Simulation summary

r2SCAN+U run on tetragonal O8 Rb2 V3 in #100 finished: theoretical minimum vertical gap between the valence and conduction bands = 1.73 eV
r2SCAN run on orthorhombic Rh5 Ti3 in #55, neutral Rh vacancy (VRh) finished: change in total cell magnetization due to one vacancy = 0.00 Bohr magnetons